| compound | space group | system | experiment | method | theoretical band gap [eV] |
|---|---|---|---|---|---|
| Sc$_{2}$Hf$_{9}$N$_{12}$ | R-3m | - | - | r2SCAN | 0.00 |
| RbLiMgO2 | I-4m2 | - | - | HSE06 | 5.00 |
| TaOAt2 | C2/m | - | - | HSE06+D3 | 1.39 |
| BaPoO$_{3}$ | Pnma | - | - | HSE06 | 4.54 |
| tin dichloride difluoride (SnCl$_{2}$F$_{2}$) | I4/mmm | - | - | HSE06 | 3.75 |
| Al4Hf3S12 | C2/m | - | - | HSE06 | 1.98 |
| Rh$_{2}$GeSb | Pmn2$_{1}$ | no spin | - | r2SCAN | 0.00 |
| ZnPdSb2F16 | P-1 | - | - | HSE06 | 3.84 |
| Ti$_{5}$Sn$_{3}$C$_{3}$ | P3m1 | - | - | r2SCAN | 0.00 |
| ReAl | P4/nmm | - | - | r2SCAN | 0.00 |
| sodium bismuthate(V) (NaBiO$_{3}$) | R3c | - | NaBiO3 (R-3): band gap = 2.6 eV | r2SCAN | 0.80 |
| Sr$_{3}$O(OH)$_{4}$ | R-3m | - | - | HSE06 | 5.02 |